AgHg<sub>2</sub>ITe<sub>2</sub> [Cm, No. 8] was studied in HSE06 with spin-orbit coupling, where its HSE06 overall share of valence-band-edge spins along a single axis equals 74 %, its conduction-band-edge spin splitting calculated with HSE06 equals 16 meV, its HSE06 k-linear spin-splitting coefficient at the CBM equals 1.29 eV Å, its Rashba-like share of the spin pattern at the bottom of the conduction band (HSE06 hybrid functional) equals 96 %, its HSE06 single-axis weight of the spin polarisation at the bottom of the conduction band equals 56 % and its overall proportion of CBM spin polarization along one axis from HSE06 equals 56 %.